BaB5O7N (P21)
functional: r²SCAN
energy of formation: -2.56 eV per atom

Hf6 Mn11 Nb2 (P-6m2, #187)
functional: r²SCAN
volume: 16.2 Å³ per atom

In7 Si2 (Cmce, #64)
functional: r²SCAN
density: 6.26 g/cm³
cohesive energy: 2.86 eV/atom
states at Fermi level: 0.37 per eV per atom

N2 Ti1 V1 (Pmmn, #59), (010) face
functional: r²SCAN
ionization potential: 3.15 eV

Co1 Ga2 Pr1 (Cmmm, #65)
functional: r²SCAN
bulk modulus: 89 GPa

O4 Si1 Tc1 (Cmmm, #65)
functional: HSE
calculated least direct gap: 2.48 eV

Hg1 K1 Sn1 (C2/m, #12), (010) face
functional: r2SCAN+rVV10
work function: 3.18 eV

Cr1 P4 Zn3 (P21/c, #14)
functional: r2SCAN+rVV10
largest atomic moment: 2.47 μB
magnetisation: 0.00 T
size of the spin polarisation at Fermi level: 0.00 %
lead of parallel spins over the best other order: -126 meV per magnetic atom